Calculations on HCN adsorbed on θ-CuAl$_2$(101) (Al/Cu-terminated) with RPBE//rev-vdW-DF2 (remark: the same calculation in rev-vdW-DF2 missed its lab check on binding energies) yield a ΔG of adsorption at 200 °C and a pressure of 10 Pa, harmonic adsorbate model of 0.62 eV, a ΔG of adsorption at 300 °C and a pressure of 10 Pa, harmonic adsorbate model of 0.88 eV and a ΔG of adsorption at 400 °C and a pressure of 10 Pa, harmonic adsorbate model of 1.14 eV.
Calculations on HI on the Mo/Si-terminated (110) surface of tetragonal MoSi$_2$ with optB88-vdW//rev-vdW-DF2 (remark: the same calculation in rev-vdW-DF2 missed its lab check on binding energies) yield a ΔG of adsorption at 200 °C and a pressure of 10 Pa, harmonic adsorbate model of 0.27 eV, a ΔG of adsorption at 300 °C and a pressure of 10 Pa, harmonic adsorbate model of 0.49 eV and a ΔG of adsorption at 400 °C and a pressure of 10 Pa, harmonic adsorbate model of 0.70 eV.
With optB88-vdW//rev-vdW-DF2, we obtain for NH$_3$ on Al-terminated Ni$_2$Al$_3$(10$\bar{1}$1) (remark: the same calculation in rev-vdW-DF2 missed its lab check on binding energies) a ΔG of adsorption at 200 °C and a pressure of 10 Pa, harmonic adsorbate model of 0.00 eV, a ΔG of adsorption at 300 °C and a pressure of 10 Pa, harmonic adsorbate model of 0.21 eV and a ΔG of adsorption at 400 °C and a pressure of 10 Pa, harmonic adsorbate model of 0.43 eV.
With RPBE//rev-vdW-DF2, we obtain for CH$_3$CH(CH$_3$)NH$_2$ on η2-CuAl(001), Al/Cu termination, axes chosen so that b < c < a (remark: the same calculation in rev-vdW-DF2 missed its lab check on binding energies) a ΔG of adsorption at 200 °C and a pressure of 10 Pa, harmonic adsorbate model of 0.60 eV, a ΔG of adsorption at 300 °C and a pressure of 10 Pa, harmonic adsorbate model of 0.85 eV and a ΔG of adsorption at 400 °C and a pressure of 10 Pa, harmonic adsorbate model of 1.10 eV.
Calculations on CH$_2$NH on Al-terminated NiAl(100) with RPBE//rev-vdW-DF2 (remark: the same calculation in rev-vdW-DF2 missed its lab check on binding energies) yield a ΔG of adsorption at 200 °C and a pressure of 10 Pa, harmonic adsorbate model of -0.79 eV, a ΔG of adsorption at 300 °C and a pressure of 10 Pa, harmonic adsorbate model of -0.52 eV and a ΔG of adsorption at 400 °C and a pressure of 10 Pa, harmonic adsorbate model of -0.25 eV.
Calculations on HN(CH3)2 adsorbed on Pt(111) with rev-vdW-DF2 (remark: this method missed its lab check on binding energies) yield a ΔG of adsorption at 200 °C and a pressure of 10 Pa, harmonic adsorbate model of -0.18 eV, a ΔG of adsorption at 300 °C and a pressure of 10 Pa, harmonic adsorbate model of 0.08 eV and a ΔG of adsorption at 400 °C and a pressure of 10 Pa, harmonic adsorbate model of 0.33 eV.
Calculations on CoSi$_2$(110) slab, Co/Si-terminated, with adsorbed atomic I with optB88-vdW//rev-vdW-DF2 (remark: the same calculation in rev-vdW-DF2 missed its lab check on binding energies) yield a ΔG of adsorption at 200 °C and a pressure of 10 Pa, harmonic adsorbate model of -1.60 eV, a ΔG of adsorption at 300 °C and a pressure of 10 Pa, harmonic adsorbate model of -1.40 eV and a ΔG of adsorption at 400 °C and a pressure of 10 Pa, harmonic adsorbate model of -1.20 eV.
With RPBE//rev-vdW-DF2, we obtain for cyclopentadiene adsorbed on Al/Ru-terminated RuAl(110) (remark: the same calculation in rev-vdW-DF2 missed its lab check on binding energies) a ΔG of adsorption at 200 °C and a pressure of 10 Pa, harmonic adsorbate model of 0.53 eV, a ΔG of adsorption at 300 °C and a pressure of 10 Pa, harmonic adsorbate model of 0.81 eV and a ΔG of adsorption at 400 °C and a pressure of 10 Pa, harmonic adsorbate model of 1.08 eV.